r2SCAN gives W self-diffusion along the Σ5 (001) twist grain boundary in bcc W (remark: this method missed its lab check) a W vacancy migration energy along [310] of 0.80 eV, a W vacancy migration energy along [-130] of 0.80 eV, an activation energy for W self-interstitial migration along [310] of 0.47 eV and an activation energy for W self-interstitial migration along [-130] of 0.47 eV.